Formula & Space group & System & Functional & Remark & Result \\
\hline
CdHgZn$_{2}$S$_{4}$ & Cm & +0.75% uniaxial strain along [010] & Stillinger-Weber (force field) & - & energy relative to the unstrained cell 0.373 meV/atom; uniaxial stress, positive in tension 0.734 GPa \\
OsRuSb4 & P2/m & - & GGA-PBEsol & - & formation energy -0.15 eV per atom \\
cubic potassium zinc trifluoride & - & +3% biaxial strain in the (001) plane, other dimensions held & HSE & - & calculated band gap 6.00 eV \\
PtSSe & C2/m & -1.2% biaxial strain in the (100) plane & PET-OMat-S+D3(BJ) (machine-learned potential) & without LO-TO splitting & highest zone-center phonon frequency 335 cm⁻¹ \\
Cd$_{5}$HgS$_{4}$Te$_{2}$ & P1 & - & LDA & doubtful: the gap is so narrow that the bands may be crossed or inverted & calculated smallest direct gap 0.083 eV \\
ordered Sr$_{0.75}$Ca$_{0.25}$Ag$_{2}$ & Cm & - & r²SCAN & - & volume 24.9 Å³ per atom \\
ordered Sr$_{0.5}$Ca$_{0.5}$N$_{6}$ & F222 & - & rev-vdW-DF2 & - & elastic Debye temperature 363.1 K \\
SrCaMgAsP & Cmc2$_{1}$ & - & r2SCAN+D3(BJ)-ATM & doubtful: it includes the strain energy of another functional's geometry & formation energy -1.30 eV per atom \\
Sc$_{6}$Bi$_{2}$PS$_{3}$ & C2/m & - & GGA-PBEsol & - & formation energy -1.44 eV per atom \\
Ti$_{3}$GeN$_{4}$O$_{2}$ & P1 & - & r²SCAN & - & static dielectric constant 10.3 \\
Cu$_{2}$InGaTe$_{4}$ & I$\bar{4}$ & - & PET-OMAD-S+D3(BJ) (machine-learned potential) & - & volume 27.3 Å³ per atom \\
Ir2Al2Ge & P-3m1 & - & r²SCAN & - & volume 15.6 Å³ per atom \\
SrAs2SeS3 & P1 & - & GGA-PBEsol & doubtful: it relaxed to a cell whose proportions differ from the given one's by over 8% & mean electron effective mass 0.30 electron masses \\
TaZnPtNi & I-4m2 & - & r²SCAN & - & resistivity at 300 K 43.3 μΩ cm \\
Lu$_{3}$Zr & Pm$\bar{3}$m & - & rev-vdW-DF2 & - & volume 26.0 Å³ per atom \\
In$_{3}$GaAl$_{2}$As$_{6}$ & Pmm2 & on the lattice of In3GaAl2Sb6 & SOGGA11-X & - & calculated smallest direct gap 0.572 eV \\
Mg2Zn2SSe3 & P3m1 & - & B1WC & - & calculated band gap 2.58 eV \\
magnesium germanium nitride & I$\bar{4}$2d & - & PET-OMAD-S (machine-learned potential) & - & shear modulus (Hill average) 76.63 GPa; Young's modulus (Hill average) 196.6 GPa; elastic constant C11 238.2 GPa; elastic constant C12 94.95 GPa; elastic constant C13 131.6 GPa; elastic constant C33 172.4 GPa \\
cubic titanium disulphide & Fd$\bar{3}$m & - & r²SCAN & without LO-TO splitting & highest zone-center phonon frequency 382 cm⁻¹ \\
Zr$_{4}$Mo & I4/m & - & r²SCAN & - & resistivity from phonons at 300 K (in the basal plane) 76.13 μΩ cm; resistivity from phonons at 300 K (along c) 59.09 μΩ cm; electron-phonon coupling constant λ 1.167; electrons' mean free path at 300 K 1.665 nm \\
CsKCd$_{2}$As$_{2}$ & P4mm & - & WC & - & formation energy -0.49 eV per atom \\
TaV$_{2}$SiC$_{4}$ & P3m1 & +2% biaxial strain in the (10-10) plane, other dimensions held & HSE & - & calculated band gap 0.00 eV \\
LuScTe2BrCl & Pmm2 & - & SevenNet-l3i5+D3(BJ) (machine-learned potential) & - & volume 30.3 Å³ per atom \\
VCo$_{3}$Al$_{2}$ & P4/mmm & +1.2% uniaxial strain along [001] & GGA-PBEsol & - & mean transverse strain -0.465 % \\